DFT results

bare TiN(100) versus amorphous SiO2 with 4.1 OH per nm², initial uptake of tricarbonyl(trimethylenemethane)ruthenium after the inhibitor butanethiol (100 Pa; a layer with a one-molecule gap in each cell wherever it stays), precursor at 10 Pa; transition-state theory on optB88-vdW//r²SCAN+rVV10 (no better than guessing on published processes) (remark: r2SCAN+rVV10 missed its lab check on sticking probabilities; first steps on ideal surfaces, not a film's selectivity; one patch of a glass that a learned potential made; the reference surface relaxed to a lower form; the slab has a lower form; this approach missed its lab check on selectivity; uptake on TiN(100) is rough); log₁₀ of the uptake-rate ratio of TiN(100) to SiO2 at 150 °C: -27.5